1. multilayer WSe2 with 6 layers in AbA–BcB–AbA–BcB–AbA–BcB registry, sites lettered from the bottom, anions in capitals: r²SCAN+rVV10 a (constrained to the monolayer lattice constant aML) 3.303 angstrom, potential step (top vacuum minus bottom vacuum) -47.4 mV, 2D sheet polarization normal to the plane (positive toward the top) -0.420 pC/m
2. amorphous TiO2 with 4.1 OH per nm², bis(ethylcyclopentadienyl)ruthenium adsorbed on a full inhibitor layer of pyridine (bound by pyridine + H* → C5H6N*; 1.4 per nm²), 1.46 nm² cell: r²SCAN+rVV10 (remark: not checked against measurements; one patch of a glass that a learned potential made; the reference layer relaxed to a lower form) molecular adsorption energy (negative if bound) -0.98 eV
3. dissociative electron capture by CaBr to give Ca + Br⁻ in the gas phase: CCSD(T)//ωB97X-D3(BJ) (remark: not checked against measurements) thermochemical threshold at 0 K 0.21 eV
4. GaEt3 adsorbed on fluorinated monoclinic HfO2(-111), with 18.3 F per nm², coverage 0.76 per nm², intact: rev-vdW-DF2//r²SCAN+rVV10 (remark: not checked against measurements; the surface is metastable, as it has a lower form) energy of adsorption, negative when adsorption is favorable -0.59 eV